{"formula": "Au7Ag2In2", "sg": "C2/m, no. 12", "xc": "DFT (PBEsol)", "lowest zone-centre optic mode frequency (negative when imaginary) [cm⁻¹]": 27.86}